First-principles data

| formula | system | functional | remark | surface stress along the cell's 5.06 Å edge (positive if tensile) [N/m] | surface stress perpendicular to the cell's 5.06 Å edge (positive if tensile) [N/m] | magnitude of the shear surface stress along the cell's 5.06 Å edge [N/m] |
|---|---|---|---|---|---|---|
| slab model of the orthorhombic Pca21 ZrO2 (100) surface (free-standing, 8 cation layers) | bare slab, polar direction along c | r2SCAN+rVV10 | not checked against measurements | 0.89 | 0.83 | 5.46 |
| free-standing (010) slab of antipolar orthorhombic (Pbca) Hf0.5Zr0.5O2 with 6 cation layers | hkl relative to a 10.0 Å × 5.2 Å × 5.1 Å cell, alternating Hf and Zr cation planes, each surface covered with 5 H2O per 51 Å² cell | r2SCAN+rVV10 | not checked against measurements | -1.99 | -0.41 | 0.08 |